{"formula": "bare rutile TiO2(110)", "case": "ordered monolayer of the carboxylic acid C11H5F17O2 (R-COOH → RCOO* + H*, R = 1H,1H,2H,2H-perfluorodecyl, H* on a surface anion)", "xc": "rev-vdW-DF2", "remark": "not checked against measurements; sensitive to the slab's thickness; a small difference, which magnifies errors", "incremental reaction energy per added molecule (2.09 → 2.61 nm⁻², negative if exothermic) [eV]": -2.3}